F5Mn3O (C2/m, no. 12) / r²SCAN+U / ΔV/V0 on Li insertion: 3.2 % / average open-circuit voltage (OCV) for Li insertion: 2.53 V / mean binding energy of lithium in the interstices: 2.53 eV per atom / lithium atoms accommodated per host formula unit: 0.5 / ΔE vs. competing phases (Li-filled host): 78 meV per atom
Rb2PdI5 (Cmmm) / r2SCAN / formation energy: -1.0 eV per atom
Co6Ge6Yb (P6/mmm, no. 191) / r2SCAN / calculated density: 9.32 g/cm³ / decomposition energy (negative if stable): 65 meV per atom / cohesive energy (E_coh): 4.31 eV per atom / density of states at the Fermi energy: 0.63 per eV per atom
Ca2FeO6Ta (P21/m, no. 11) / r²SCAN+U / formation energy: -3.0 eV per atom
CaV2O5 (Cmcm) / r2SCAN / formation energy: -2.8 eV per atom
wurtzite-stannite Cu2MnS4Si / PBE / calculated density: 3.76 g/cm³ / decomposition energy (negative if stable): -2 meV per atom / cohesive energy (E_coh): 3.98 eV per atom; vs experiment: density 3.74 g/cm³ (orthorhombic, calculated from X-ray cell)
Ca2Fe2O5 (Pmc21, no. 26) / r²SCAN+U / calculated density: 3.97 g/cm³; vs experiment: Ca2Fe2O5 (orthorhombic, Pnma): density 4026 kg/m³ (X-ray density)
CaP2Sn2 (R-3m, no. 166) / r2SCAN / calculated density: 4.58 g/cm³ / decomposition energy (negative if stable): -17 meV per atom / cohesive energy (E_coh): 3.67 eV per atom / density of states at the Fermi energy: 0.071 per eV per atom
K2MnCl5 (P4/mmm) / r²SCAN+U+rVV10 / V/N: 28 Å^3/atom
HgMg (P63/mmc, no. 194) / r2SCAN / calculated density: 8.56 g/cm³ / decomposition energy (negative if stable): 69 meV per atom / cohesive energy (E_coh): 1.24 eV per atom / density of states at the Fermi energy: 0.34 per eV per atom
BrLi7N2 (Cmmm, no. 65) / r²SCAN+rVV10 / magnetization M: 0.0 μB per atom
Na2CaSiO4 (P21/m) / r2SCAN / magnetization M: 0.0 μB per atom
Na3SbSe3 (Pm-3m) / r²SCAN+rVV10 / V/N: 27 Å^3/atom
Au2CClCs4N (R3m, no. 160) / r²SCAN+rVV10 / shear elastic modulus: 8 GPa / Young's modulus of elasticity: 20 GPa
Al7Ho2 (C2/m, no. 12) / PBE / calculated density: 4.95 g/cm³ / decomposition energy (negative if stable): 29 meV per atom / density of states at the Fermi energy: 0.24 per eV per atom
Ir7Si6Ta4 (Im-3m, no. 229) / PBE / V/N: 15 Å^3/atom